DFT results

α-quartz SiO2 (space group P3221), F on O's site next to a vacancy of Si, charge -2, spin 1/2, about C1 symmetry, nucleus: Si with 4 O at 1.61 to 1.62 Å, 4.23 Å from the atom with the most spin by DD-PBE0 on HSE06 geometries (remark: HSE06, which gave the structure, may spread the hole too far) → net spin on the atom (in its Voronoi cell) 0.001 electrons
single Bi atom on freestanding pristine monolayer 1H-WSe2 by HSE06+rVV10 on r2SCAN+rVV10 geometries (remark: not checked against measurements; assumes that the spin changes freely) → barrier to pass through the sheet from where it lands 6.24 eV